Calculated properties

Q: What does DFT-HSE06 give for O interstitial in amorphous InGaZnO4 (cooling rate 3 K/ps) (where the defect of charge 0 is a peroxide species, each O coordinated to Ga and In, the first at 1.92 and 2.22 Å, the second at 1.94 and 2.14 Å, respectively) (remark: a learned potential made the glass; not checked against measurements, and a related check on crystals missed; a single hole may be bound too weakly; one site in one model)?
A: The transition level below conduction band (0/-1) is 0.27 eV, the transition level below conduction band (-1/-2) is 0.98 eV, the transition level above valence band (0/-1) is 2.30 eV and the transition level above valence band (-1/-2) is 1.59 eV.